## a-InZnO (In:Zn = 1:2), In atom (with a share of the trapped electrons; neighbours O at 2.14, 2.15 and 2.20 Å; nearest metal Zn at 2.58 Å; 1.81 Å from the defect) at an O vacancy (charge 0; the missing O was bonded to 2 In and 2 Zn; nearest metals In at 1.8 Å, Zn at 1.8 Å, Zn at 2.5 Å, In at 2.7 Å and Zn at 3.1 Å)
r²SCAN results
remark: a learned potential made the glass
change in s-orbital occupation in the atomic sphere relative to the same atom in the defect-free structure: 0.18

## extra Sn atom in phosphosilicate glass with one P to eight Si, q = +1, midgap Fermi level, mean over the most stable site in each supercell
r²SCAN results
remark: not checked against measurements; the glass is a bond-switching model
E<sub>sol</sub> vs. bulk Sn: 1.91 eV
insertion energy relative to an isolated Sn atom: -1.22 eV

## Mo(110)/m-HfO<sub>2</sub>(010)/Mo(110) MIM structure with 5.6 added oxygen atoms per nm², O atom (bonded to 3 Hf at 2.09 to 2.16 Å and 1 Ti at 2.32 Å; bonded to the added Ti; 4.3 Å into the monoclinic HfO2(010) from the electrode's outer plane) at Ti on Hf's site (3.2 Å into the monoclinic HfO2(010) from the electrode's outer plane) in a stack
PBEsol ΔSCF on r2SCAN geometries results
remark: atoms' shifts narrowly missed their lab check; one small model of the interface
O 1s core-level shift relative to the same atom in the defect-free structure: -0.30 eV
initial-state part of the defect-induced O 1s BE shift (same atom, with vs. without the defect): -0.14 eV
final-state (screening) contribution to the O 1s binding energy shift relative to the same atom in the defect-free structure: -0.16 eV

## zircon-type HfSiO<sub>4</sub>, substitutional Ti impurity at the Hf site adjacent to an interstitial H atom (Ti<sub>Hf</sub>–H<sub>i</sub>), charge 0, spin 1/2, about C1 symmetry, nucleus: Ti with 8 O at 2.03 to 2.33 Å, part of the defect and with the most spin
DD-PBE0 on HSE06 geometries results
integrated spin magnetization in the atom's Voronoi volume: 0.917 electrons

## atomic Cl adsorbed on Si-terminated NiSi2(111) precovered with 7.8 CO per nm², 1.15 nm² cell
RPBE//rev-vdW-DF2 results
remark: the same calculation in rev-vdW-DF2 missed its lab check on clean surfaces; the layer rearranges into a lower form than its reference; an adsorbed state may be short-lived; the layer has a lower arrangement that the search missed; the layer is metastable
adsorption energy ΔE<sub>ads</sub> (exothermic negative): -2.96 eV

## Br adsorbed on clean Ir(100), coverage 10.2 nm⁻², reaction 1/2 Br2(g) → Br(surface), lateral cell area of 1.18 nm²
RPBE//r2SCAN+rVV10 results
remark: r2SCAN+rVV10 missed its lab check
cumulative average reaction energy up to this coverage, starting from zero: -0.81 eV
average reaction energy from 6.8 per nm² to this coverage: 0.34 eV

## a-GaZnO (Ga:Zn = 1:1), H atom (neighbours Ga at 1.65 Å (which has 2 O), Zn at 1.73 Å (3 O); nearest O at 2.62 and 2.63 Å) at an O vacancy holding one H (charge -1; as H on metal; the missing O was bonded to 2 Ga and 1 Zn; nearest metals Ga at 1.2 Å, Ga at 1.7 Å, Zn at 2.7 Å, Ga at 3.5 Å and Zn at 3.6 Å)
LAK on r2SCAN geometries results
remark: such values missed their lab check, which had only other elements; a learned potential made the glass; metals trap two of the electrons
²H quadrupole coupling constant C_Q: 0.082 MHz
η<sub>Q</sub>: 0.25

## tetragonal lead titanate, cerium atom occupying a lead lattice site
HSE06 results
remark: less sure for a partly filled d or f shell; the host's gap is unsure; not checked against measurements
(2+/+) CTL above the VBM: 0.86 eV
(2+/+) CTL below the CBM: 2.26 eV

## Mg substituting for Cu at the Σ5 (310)[001] symmetric tilt grain boundary in θ-CuAl2, 1.1 solutes per nm² of boundary
r²SCAN results
remark: not checked against measurements; may include another fault beside the boundary
energy of segregation from the same kind of site in bulk CuAl<sub>2</sub> to the most stable site (negative if bound): -0.26 eV

## (100) face of silicon in the 2×1 reconstruction, with each dimer passivated by one NH<sub>2</sub> and one H and NH<sub>2</sub> confined to one side of the row, etch step (*Si)2(*SiH)Si(NH2) + H2O(g) + H2O(g) → (*Si)2Si(NH2)(OH) + *SiH2 + H2O(g) (H2O breaking the Si-Si dimer bond, with a second H2O as the proton's relay), periodic slab with a lateral area of 1.18 nm²
HSE06-D3(BJ)//r2SCAN+rVV10 results
remark: its k-points omit Γ, so the gap may be too wide
computed pre-reaction bandgap of the thin slab with surface states: 1.96 eV
energy of the highest occupied state of the initial slab, referenced to vacuum: -4.84 eV
LUMO level of the slab before the etch step (E<sub>vac</sub> = 0): -2.87 eV
computed thin-slab E<sub>gap</sub> incl. surface states after reaction and desorption of any volatile product: 2.02 eV
highest occupied orbital energy ε<sub>HOMO</sub> of the slab relative to E<sub>vac</sub> (post-step, any volatile product removed): -4.78 eV
lowest unoccupied eigenvalue of the reacted slab, referenced to the vacuum level, with no gas-phase products present: -2.75 eV

## amorphous indium tantalum oxide (In:Ta = 5:1 in atomic ratio) with interstitial hydrogen
DD-PBE0 results
remark: a learned potential made the glass; not checked against measurements; single trapped electrons weren't searched, and may be lower in hybrids
site-to-site standard deviation of the charge transition level ε(+1/-1) with the -1 state restricted to the hydride: 0.20 eV

## Cl adsorbed on clean Rh(100), coverage 13.9 nm⁻², removal of one surface atom as RhCl(g), lateral cell area of 1.15 nm²
rev-vdW-DF2//r2SCAN+rVV10 results
remark: not checked against measurements; a rebuilt layer, which a real surface needn't reach; an upper bound; r2SCAN+rVV10's magnetism here may be an artefact
energy required for removal at the least strongly held site found, any ligands being taken from the surface: 4.52 eV

## HfZrO<sub>4</sub> (Pc), substitutional La impurity at the Hf site adjacent to a substitutional N impurity at the O site (La<sub>Hf</sub>–N<sub>O</sub>), ordered alloy, ground-state structure in each charge state
r²SCAN results
remark: the pair may not be bound; not checked against measurements
defect relaxation volume in charge state -2 at E<sub>F</sub> = E<sub>VBM</sub>: 18.7 Å^3
defect relaxation volume in charge state -2 at E<sub>F</sub> = E<sub>CBM</sub>: 14.5 Å^3
change in formation energy per unit tensile biaxial strain in the (001) plane for charge state -2 with the Fermi level at the valence band maximum: -311 meV/%
rate of change of formation energy with axial tensile strain, stress applied along [100] only, charge -2, electron chemical potential at the valence band maximum: -44 meV/%

## SiH<sub>3</sub>Cl* on Si-terminated tetragonal WSi<sub>2</sub>(112) with O* preadsorbed at 12.9 nm⁻², simulation cell of 1.24 nm² in the surface plane
optB88-vdW//rev-vdW-DF2 results
remark: the same calculation in rev-vdW-DF2 missed its lab check on clean surfaces; the surface itself rearranges; it may split as it lands; may include a further rebuilding of the surface; it binds differently on the clean surface
adsorption energy relative to that on the clean surface (positive = destabilized): -0.20 eV

## bare (100) face of MgO, C atom (bonded to 2 F and C) of intact adsorbed hexafluorobutadiene, surface coverage 0.71 nm⁻²
r2SCAN ΔSCF on r2SCAN+rVV10 geometries results
remark: not checked against measurements; at best metastable, as a reacted form is lower
C 1s BE shift due to initial-state effects (ref. C bound to 2 F and C in C<sub>4</sub>F<sub>6</sub> vapour): -1.30 eV

## amorphous In-Zn oxide (In:Zn = 1:5), Zn atom (bonded to 4 O at 1.94 to 2.01 Å) (the higher in coupling of 2 such), defect-free, quenched sample 6
r2SCAN with semicore states results
remark: such values missed their lab check; a learned potential made the glass; the sign means little, as η is near 1
⁶⁷Zn quadrupole coupling C_Q (eQV_zz/h): 20.2 MHz

## Ge on Si's site near the interface of SiO2 on Si0.75Ge0.25(001) strained to Si, at a depth of 1.6 Å in amorphous SiO<sub>2</sub> from interface 2, 4-fold coordinated by O
TASK results
remark: one site in one model; shallow levels aren't counted
charge state with the lowest formation energy at every Fermi level in the Si<sub>0.75</sub>Ge<sub>0.25</sub> gap: 0.00 e

## TiN (Fm-3m), cleavage through a sheet of B on N sites in the (100) plane, 2.79 B per nm² or 1 per 4 primitive cells of the plane, neutral cell, cut between atomic planes 2.12 Å apart, with Ti and N outermost on both sides
r²SCAN results
unrelaxed E<sub>sep</sub> (opening δ = 2.2 Å): 3.422 J m-2
unrelaxed cleavage energy at full separation: 3.705 J m-2

## oxygen interstitial close to the amorphous SiO<sub>2</sub>/amorphous InGaZnO<sub>4</sub> interface, 1.2 Å into the amorphous InGaZnO4 from interface 1, bonded to 1 In + 1 O at charge +2, bonded to 2 Ga + 1 In at charge -2
HSE06 results
remark: one site in one model; the defect moves or rebonds away from this site
total spin magnetisation in charge state 0: 0.00 Bohr magnetons
d<sub>min</sub> of the O atom (bond to Ga, q = 0): 1.871 Å
IAO-based partial atomic charge on O at total charge 0: -0.88 e

## the aqueous cleavage of the B-O bond of B(OH)2-OSi(OH)3 (a cluster model of borosilicate glass) by OH⁻, no further explicit waters, etchant at 1 mol/L, associative path
LC-ωPBE-D3(BJ)/SMD//B3LYP-D4 results
remark: this method missed its lab check; the change with temperature is unreliable; with so few waters the barrier may be far off
log10 of the per-bond transition state theory rate in s⁻¹ at 80 °C in 1 M etchant: 4.0

## am-InGaZnO<sub>4</sub> with a surface OH concentration of 6.9 per nm², C atom (in a molecule with no bond to the surface; bonded to 3 H and C; one of 4 alike) of intact adsorbed SiH3(NiPr2), surface coverage 0.86 nm⁻²
r2SCAN on r2SCAN+rVV10 geometries results
remark: one small patch, and a learned potential made the glass; the surface is metastable, as it has a lower form
ground-state partial charge on C from Bader analysis: 0.01 e
C Bader charge (core-hole state, incl. hole charge): -1.12 e
extra electrons in the adsorbate's Bader volumes with the core hole relative to the ground state (overestimate of charge transfer): 0.08
CLS_max − CLS_min for C 1s over like atoms (initial state): 0.23 eV

## bare GaN(10-10), ordered monolayer of the thiol C12H23F3S (R-SH → RS* + H*, R = 12,12,12-trifluorododecyl, H* on a surface anion), 2.43 molecules per nm², 2 per cell
r2SCAN+rVV10 on rev-vdW-DF2 geometries results
remark: not checked against measurements
SAM formation energy per molecule vs the unfunctionalized surface and gas-phase precursor (negative if exothermic): -3.85 eV

## bare monoclinic ZrO2(001), ordered monolayer of the thiol C10H5F17S (R-SH → RS* + H*, R = 1H,1H,2H,2H-perfluorodecyl, H* on a surface anion), 1.86 molecules per nm², 1 per cell
rev-vdW-DF2 results
remark: this kind of calculation missed its lab check; such changes were mostly too negative; the surface may rebuild to a lower form
work function shift ΔΦ on coating (vacuum-level step, excluding band bending): -0.17 eV

## sapphire (Al<sub>2</sub>O<sub>3</sub>), substitutional Cl impurity at the O site adjacent to a substitutional F impurity at the O site (Cl<sub>O</sub>–F<sub>O</sub>), charge -1, spin 1/2, about C1 symmetry, nucleus: Al with 5 O at 1.83 to 2.23 Å, 2.44 Å from the atom with the most spin
HSE06 results
remark: this charge is never the stable one; the isotropic part lacks core polarization
smallest-magnitude principal component of A(²⁷Al): 770 MHz
intermediate-magnitude principal component of A(²⁷Al): 771 MHz
aluminum-27 A-tensor principal value with the largest magnitude: 854 MHz

## Si<sub>3</sub>N<sub>4</sub>, recoil event initiated on the nitrogen sublattice, β-Si<sub>3</sub>N<sub>4</sub>, site on a C<sub>3</sub> axis, CN = 3 (Si), 182-atom cell, T = 0 K, E<sub>PKA</sub> = 46.9 eV, initial velocity ≈3° off [10-10], 6° from a PKA→neighbor bond, impact parameter b = 0.2 Å to Si at 1.7 Å along the path, one MD run
r²SCAN results
remark: not checked against measurements
excess potential energy ΔE<sub>pot</sub> over the pristine lattice at the trajectory's highest-energy snapshot: 37.10 eV

## 4H-SiC, substitutional Al impurity at the C site (Al<sub>C</sub>), 4H, h-site C, charge +4, 1 unpaired electron, Al relaxed away from the site like an interstitial beside a vacancy, without free-carrier scattering, averaged over crystal directions
HSE06 (partly with r2SCAN force constants) + T-matrix and Boltzmann transport results
remark: the same calculation in r2SCAN missed its lab check on dopants that give free carriers; the defect's scattering is probably a little low; leaves out scattering by the defect's spin or reorientation; rough, as its electronic state depends on the k-points
lattice contribution to the thermal conductivity at 300 K with 1 × 10¹⁷ defects per cm³: 466 W/m·K
lattice component of the thermal conductivity at 300 K with 1 × 10¹⁸ defects per cm³: 429 W/m·K
lattice thermal conductivity κ<sub>l</sub> (300 K, 1e19 defects/cm³): 293 W/m·K
κ<sub>latt</sub>(300 K) at a defect concentration of 1×10²⁰ cm⁻³: 125 W/m·K

## La-P co-doped m-HfO<sub>2</sub> (P21/c), 3.12 cat% La and 3.12 cat% P, fully relaxed Hf<sub>30</sub>LaPO<sub>64</sub> supercell, one special quasi-random structure
r2SCAN+rVV10 results
effective CN of O: 3.2
mean bond length of oxygen atoms: 2.087 Å

## fluorinated β-Ga2O3(010), with 11.6 F per nm², ligand transfer F* + SiBr(CH3)3 → Br* + SiF(CH3)3, which hands Br to a top Ga atom (originally bonded to 3 F and 2 O), 1.37 nm² cell
RPBE//r2SCAN+rVV10 results
remark: r2SCAN+rVV10 missed its lab check on barriers; the surface is metastable, as it has a lower form
activation energy from the adsorbed state: 0.45 eV
transition-state energy relative to the separated reactants: 0.65 eV
reverse barrier height referenced to the adsorbed products: 0.78 eV

## 2H-WSe<sub>2</sub> (P6<sub>3</sub>/mmc), interstitial Mo atom (Mo<sub>i</sub>), best-case growth conditions for incorporation, μ_Mo = -0.45 eV with the elemental standard state as zero
r2SCAN+rVV10 with HSE06 band edges results
remark: a lower state may be missing; not checked against measurements
E<sub>form</sub> at the VBM (q = -4): 12.10 eV

## amorphous indium gallium zinc oxide with an atomic ratio of In:Ga:Zn = 1:3:2, Zn atom (neighbours O at 1.90, 1.95, 1.96 and 2.05 Å; nearest metal Ga at 2.79 Å; 2.31 Å from the defect) at an O vacancy (charge +2; the missing O was bonded to 1 In, 2 Ga and 1 Zn; nearest metals In at 2.1 Å, Zn at 2.3 Å, Ga at 2.4 Å, Ga at 2.4 Å and In at 2.8 Å)
HSE06 ΔSCF on r2SCAN geometries results
remark: not checked against measurements; a learned potential made the glass; without the cell's charged background, about 0.2 eV higher per unit of positive charge
Zn 2p core-level binding energy shift relative to the Zn average in the defect-free film: 0.01 eV

## the aqueous cleavage of the Al-O bond of Al(OH)2(H2O)-OAl(OH)2(H2O) (a cluster model of Al2O3) by acid hydrolysis with H3O⁺, 3 further explicit waters, etchant at 1 mol/L, hydrolysis
ωB97M-V/SMD//B3LYP-D4 results
remark: this method missed its lab check; includes the metal's uptake of water; the metal may hold too few waters; forms with a further bridge, which can be much lower, were left out
ΔE<sub>el</sub>(separated reactants → product complex): -113.9 kJ/mol

## a-InGaO (In:Ga = 1:2), Ga atom (neighbours O at 1.84, 1.89 and 1.91 Å; H at 1.52 Å; nearest metal Ga at 2.68 Å; 1.52 Å from the defect) at an O vacancy holding one H (charge -1; as H on metal; the missing O was bonded to 2 In and 2 Ga; nearest metals In at 1.8 Å, Ga at 2.0 Å, In at 2.1 Å, Ga at 2.5 Å and Ga at 3.7 Å)
LAK on r2SCAN geometries results
remark: such values missed their lab check; a learned potential made the glass; metals trap two of the electrons, and in HSE06 such forms are almost never as stable as charge +1; the sign means little, as η is near 1
⁷¹Ga C_Q: 27.9 MHz
η<sub>Q</sub>: 0.94